HISS run on Si DB backed by three Si atoms near the Si(001)/HfSiO4 interface, 0.6 Å into the Si from interface 1, the upper (001) face of Si against HfSiO4, total charge +1, reaction: Si-H + H on an anion → bare Si + H2 (remark: one path at one site in one model; the H2 is bound to the site; the reactants have a lower arrangement; the same calculation in HSE06 missed its lab check) finished: energy of the initial state relative to the neutral dangling bond alone, H2 in the gas and a hole at the valence edge of Si = -0.90 eV